| crystal | system | method | remark | log10 of the net rate per site in s⁻¹, ignoring competing reactions (150 °C) | log10 of the net rate per site in s⁻¹, ignoring competing reactions (250 °C) | log10 of the net rate per site in s⁻¹, ignoring competing reactions (350 °C) |
|---|---|---|---|---|---|---|
| amorphous SiO2 film surface with an areal OH density of 4.1/nm² | reaction O-H* + RuO4 → O-RuO3(OH)* at a full inhibitor layer of CF3COOH (bound by CF3COOH + OH* → C2O2F3* + H2O; 3.4 per nm²), less one molecule per cell,, 1.45 nm² cell, gas at 10 Pa | transition-state theory on r2SCAN+rVV10 | not checked against measurements; one patch of a glass that a learned potential made; the product can fall back, so it assumes a further step that takes 1 s; the slab has a lower form; with estimated vibrations | -20.1 | -18.6 | -17.5 |